Computed values

the aqueous [Fe(C2H8N2)2(H2O)2]²⁺ ion (octahedral, quintet, ligand bound by 4 amine N; ligand, in any protonation state: ethylenediamine) was studied in B3LYP-D4/C-PCM with no outer waters, where its shortest amine N–Fe bond equals 2.189 Å, its longest Fe–N_amine bond length equals 2.229 Å, its shortest iron–water bond length equals 2.210 Å and its longest Fe–O(aqua) distance equals 2.221 Å.